DFT results

- SiHBr3 adsorbed on Si-terminated tetragonal MoSi2(112): detailed balance with unit sticking on optB88-vdW//rev-vdW-DF2 (remark: the same calculation in rev-vdW-DF2 missed its lab check on binding energies) log10 of the desorption rate constant in s⁻¹ (200 °C) 10.8, log10 of the desorption rate constant in s⁻¹ (300 °C) 11.8, log10 of the desorption rate constant in s⁻¹ (400 °C) 12.4
- a free-standing (100) film of 8 cation layers cut from tetragonal (P42/nmc) ZrO2, indexed on a 3.6 × 3.6 × 5.2 Å cell, with 2 H2O taken up on each face per 37 Å² cell: PBEsol on r2SCAN+rVV10 geometries (remark: the same calculation in r2SCAN+rVV10 missed its lab check; rough, as the bare film leaves this phase) energy change from the bare film (per H2O taken up, negative if favorable) -1.248 eV
- zirconium nickel phosphide ZrNi$_4$P$_2$ (P4$_2$/mnm), r2SCAN-optimized geometry: r²SCAN ballistic conductance per area (across the (001) plane) 0.680 ×10¹⁵ S/m², ballistic conductance per area (across the (100) plane) 0.590 ×10¹⁵ S/m², ballistic conductance per area (across the (110) plane) 0.605 ×10¹⁵ S/m², ballistic conductance per area (across the (101) plane) 0.658 ×10¹⁵ S/m², ballistic conductance per area (across the (111) plane) 0.642 ×10¹⁵ S/m²
- Mo adatom at a close-packed step on Mo(110) with Bi at alternate step-edge sites: GGA-PBEsol (remark: the adatom is metastable, as it's lower once it enters or rearranges the surface; the added element's arrangement is assumed) energy at the step's foot relative to the terrace -0.395 eV